Computed values

Formula & Symmetry & Functional & Result \\
\hline
Fe2Ni & Immm & r2SCAN meta-GGA & nearest neighbours (Fe–Ni) 2.47 Å \\
C16H17ClO2Sn & Cc & r2SCAN+rVV10 & mean Bader charge (Sn) 1.83 e; mean Bader charge (H) 0.05 e; mean Bader charge (C) 0.01 e; mean Bader charge (O) -1.28 e; mean Bader charge (Cl) -0.28 e \\